DFT results

tetragonal Sr2RuNbO6 (P4/mmm, no. 123), ε_[110] = -2%, uniaxial
functional: DFT-PBE
calculated band gap: 0.0 eV